{"compound": "Hf3Fe", "space_group": "Pm-3n, no. 223", "method": "r²SCAN", "remark": "not the ground state", "compression modulus [GPa]": 112}
{"compound": "MgHg4SeTe4", "space_group": "Imm2, no. 44", "method": "PET-OMat-S (machine-learned potential)", "compression modulus [GPa]": 34}
{"compound": "W2MoNi", "space_group": "Fm-3m", "method": "EAM (force field)", "compression modulus [GPa]": 268}
{"compound": "CrRu8", "space_group": "I4/mmm, no. 139", "method": "MACE-MPA-0 (machine-learned potential)", "compression modulus [GPa]": 306}
{"compound": "CdZnTe2", "space_group": "P4/mmm", "method": "PET-OMAD-S (machine-learned potential)", "compression modulus [GPa]": 51}
{"compound": "VRu3", "space_group": "Pm-3m", "method": "r²SCAN", "compression modulus [GPa]": 300}
{"compound": "Cd5HgS3Te3", "space_group": "Cm, no. 8", "method": "PET-MAD-S 1.6 (machine-learned potential)", "compression modulus [GPa]": 46}
{"compound": "Zr2PtNiGe2", "space_group": "R3m, no. 160", "method": "PBEsol", "compression modulus [GPa]": 154}
{"compound": "C7H3F2As", "space_group": "P2_1/m, no. 11", "method": "rVV10", "compression modulus [GPa]": 10}
{"compound": "ScMnPb", "space_group": "Pnma, no. 62", "method": "PET-OMat-S (machine-learned potential)", "compression modulus [GPa]": 61}
{"compound": "CuHf", "space_group": "Pm-3m, no. 221", "method": "LDA", "compression modulus [GPa]": 167}
{"compound": "Co4RhNi", "space_group": "P-6m2, no. 187", "method": "PBEsol", "compression modulus [GPa]": 241}
{"compound": "Bi4SnSe4", "space_group": "C2/m", "method": "GFN1-xTB (tight binding)", "compression modulus [GPa]": 22}
{"compound": "Y2Ni2CGe2", "space_group": "C2/m, no. 12", "method": "MACE-MPA-0 (machine-learned potential)", "compression modulus [GPa]": 110}
{"compound": "Hf3Zr3PtLi", "space_group": "R3", "method": "PBEsol", "compression modulus [GPa]": 111}
{"compound": "NaCaLuH6", "space_group": "P-6, no. 174", "method": "PBEsol", "compression modulus [GPa]": 53}